When the etch step (*Si)3SiH + HF(g) → (*Si)3SiF + H2(g) (HF replacing H) on Si(111), with one H on each top Si atom (1.15 nm² cell) is calculated with r²SCAN+rVV10, the zero-point correction to the activation barrier (from the adsorbed state) is -0.09 eV, the zero-point correction to the transition-state energy (relative to the separated reactants) is -0.05 eV, the zero-point correction to the adsorption energy before reaction is 0.04 eV and the zero-point correction to the reaction energy (from the separated reactants to the separated products) is -0.12 eV.